Calculated properties

* one Re atom on free-standing monolayer h-BN with a divacancy: r²SCAN+rVV10 (remark: this method missed its lab check) energy at the most stable site relative to bulk Re -0.77 eV, energy of the penetration transition state referenced to bulk Re 0.13 eV, ΔE at the most stable site, relative to an adatom on the defect-free sheet -8.50 eV, saddle-point energy for permeation through the sheet, relative to an adatom on the pristine sheet -7.61 eV
* one Re atom on free-standing graphene with a six-atom hole (one ring) whose 6 rim atoms each carry one F: r²SCAN+rVV10 (remark: this method missed its lab check) energy of the penetration transition state referenced to bulk Re 8.26 eV, saddle-point energy for permeation through the sheet, relative to an adatom on the pristine sheet 0.46 eV
* one Re atom on free-standing pristine monolayer 1T-HfSe2: r²SCAN+rVV10 (remark: this method missed its lab check; may not be converged) energy at the most stable site relative to bulk Re 4.31 eV, energy of the penetration transition state referenced to bulk Re 5.62 eV